Computed values

DFT-r2SCAN gives MgFe2O4 (Cmcm) a magnetic moment of 0.00 μB per atom. Experiment gives MgFe2O4 (spinel, Fd-3m) a saturation moment per atom of 0.157 μB.
DFT-PBEsol predicts that Ca3ZnO (Pm-3m) has an E<sub>f</sub> of -1.25 eV atom⁻¹.
DFT-r2SCAN gives Y2MgSiO6 (P21/c) a crystallographic density D<sub>x</sub> of 5.24 g/cm³, a decomposition energy (negative if stable) of 63 meV/atom and an atomization energy per atom of 6.62 eV atom⁻¹.
r2SCAN+rVV10 predicts that monoclinic Co<sub>3</sub>Ta<sub>2</sub>Te<sub>10</sub>(001) surface (C2/m) (no spin) has a work function of 4.68 eV.
a learned potential, on a structure that the potential relaxed and DFT didn't gives tetragonal Mg<sub>3</sub>Pd<sub>2</sub> (P4/mbm) an equilibrium volume V<sub>0</sub> from ML force field relaxation only (no DFT relaxation) of 17.19 Å³ per atom, an energy of formation ΔE<sub>f</sub> from a machine-learned interatomic potential at the geometry optimized with that potential rather than DFT of -0.583 eV atom⁻¹ and a machine-learned force field energy above the hull of competing phases (MLFF-optimised geometry, not optimised by DFT) of 49 meV/atom.
DFT-r2SCAN predicts that orthorhombic TiBeSi(010) surface (Pnma) has a work function of 4.44 eV.
DFT-HSE06 predicts that cubic Ca<sub>3</sub>Y<sub>2</sub>Ti<sub>3</sub>O<sub>12</sub> (Ia-3d) has a calculated electronic band gap of 5.67 eV.
DFT-r2SCAN predicts that trigonal Ti<sub>2</sub>CoNi<sub>2</sub>Ga (P-3m1) has a magnetic moment of 0.00 μB per atom.
DFT-HSE06 predicts that rhombohedral ZnHfO<sub>3</sub> (R3c) has a calculated electronic band gap of 5.38 eV.
DFT-HSE06 gives trigonal LiBaSr<sub>2</sub>Mg<sub>2</sub>CuP<sub>4</sub> (P3) a magnetic moment of 0.00 μB per atom.
DFT-r2SCAN gives tetragonal Pd<sub>5</sub>AlTe<sub>2</sub> (I4/mmm) an average volume per atom of 19.1 Å³ per atom.
DFT-r2SCAN gives Sc2HfO5 (P-1) an electronic part of the relative permittivity (ε<sub>el</sub>) of 4.42, a lowest optical phonon frequency at Γ of 98 cm⁻¹ and a maximum phonon frequency ω<sub>max</sub> at Γ (with NAC) of 754 cm⁻¹.
DFT-r2SCAN gives monoclinic Al<sub>24</sub>SnGe<sub>4</sub>TcO<sub>48</sub> (C2) (remark: the magnetic order is undecided) a largest atomic magnetic moment of 1.71 μ_B, a μ_0M_s of 0.04 T and an energy change from FM to the most stable non-FM ordering of 0.0 meV per magnetic atom.
G0W0 with spin-orbit coupling gives trigonal Ca<sub>2</sub>Bi<sub>2</sub>O<sub>7</sub> (P3<sub>1</sub>21) a calculated electronic band gap of 2.02 eV.
DFT-r2SCAN predicts that orthorhombic HfSiO (Cmcm) has an average volume per atom of 14.2 Å³ per atom.
DFT-PBEsol predicts that tetragonal BaLaZr<sub>3</sub>Os<sub>2</sub>SnS (P4/nmm) has a magnetic moment of 0.00 μB per atom.